crystal	symmetry	functional	result	experiment
ScTa4C3F	P-3m1	r²SCAN	crystallographic density D_x 11.67 g/cm3; energy above the convex hull of competing phases -24 meV per atom; crystal binding energy relative to isolated atoms 7.91 eV atom⁻¹; D(E_F) 0.19 per eV per atom	-
Li3SbO4	P2/c	r²SCAN	crystallographic density D_x 4.55 g/cm3; energy above the convex hull of competing phases -42 meV per atom; crystal binding energy relative to isolated atoms 4.35 eV atom⁻¹	-
SrMnF5	Immm	r2SCAN+U	crystallographic density D_x 3.48 g/cm3; energy above the convex hull of competing phases 24 meV per atom	-
rubidium calcium bromide	Pnma	r2SCAN+rVV10	crystallographic density D_x 3.55 g/cm3; crystal binding energy relative to isolated atoms 3.71 eV atom⁻¹	-
spinel iron orthogermanate	-	GGA-PBE	crystallographic density D_x 5.46 g/cm3; energy above the convex hull of competing phases 82 meV per atom; crystal binding energy relative to isolated atoms 4.95 eV atom⁻¹; D(E_F) 0.54 per eV per atom	density = 5.51 g/cm³ (spinel, X-ray density, natural brunogeierite)
CaMn2F6	C2/m	r²SCAN	crystallographic density D_x 4.03 g/cm3; energy above the convex hull of competing phases 33 meV per atom; crystal binding energy relative to isolated atoms 4.84 eV atom⁻¹	-
KScV3O5	Pm	r2SCAN+U	crystallographic density D_x 4.58 g/cm3	-
Ta8GeTe2	I4/mmm	GGA-PBE	crystallographic density D_x 13.20 g/cm3; crystal binding energy relative to isolated atoms 6.88 eV atom⁻¹; D(E_F) 0.95 per eV per atom	-
Y2MgCoO6	P2_1/c	r2SCAN+U	crystallographic density D_x 5.54 g/cm3; energy above the convex hull of competing phases 16 meV per atom	-
beta-TiCl3	P63/mcm	r2SCAN+rVV10	crystallographic density D_x 2.69 g/cm3; energy above the convex hull of competing phases -71 meV per atom; crystal binding energy relative to isolated atoms 4.19 eV atom⁻¹	TiCl3 (hexagonal): density = 2.64 g/cm³ (298 K); TiCl3 (phase not stated): cohesive energy = 3.93 eV per atom (heats of formation)
DyTiGe	P4/nmm	GGA-PBE	crystallographic density D_x 7.43 g/cm3; energy above the convex hull of competing phases -19 meV per atom; D(E_F) 0.75 per eV per atom	-
ScMnGa	P-62m	r²SCAN	crystallographic density D_x 5.26 g/cm3; energy above the convex hull of competing phases -39 meV per atom; crystal binding energy relative to isolated atoms 3.86 eV atom⁻¹; D(E_F) 0.52 per eV per atom	-
Ba4Cu2InVO10	Fmm2	r²SCAN	crystallographic density D_x 6.12 g/cm3; energy above the convex hull of competing phases 113 meV per atom; crystal binding energy relative to isolated atoms 5.13 eV atom⁻¹	-
CuCrTeSe	P3m1	r2SCAN+rVV10	crystallographic density D_x 6.91 g/cm3; energy above the convex hull of competing phases 134 meV per atom; crystal binding energy relative to isolated atoms 3.62 eV atom⁻¹; D(E_F) 0.18 per eV per atom	-
Mn2Co3NiGe2	P-4m2	r²SCAN	crystallographic density D_x 8.67 g/cm3; energy above the convex hull of competing phases -17 meV per atom; crystal binding energy relative to isolated atoms 4.43 eV atom⁻¹; D(E_F) 0.20 per eV per atom	-
Mn4Al	P2_1/m	r²SCAN	crystallographic density D_x 5.66 g/cm3; energy above the convex hull of competing phases 15 meV per atom; crystal binding energy relative to isolated atoms 3.43 eV atom⁻¹; D(E_F) 0.54 per eV per atom	-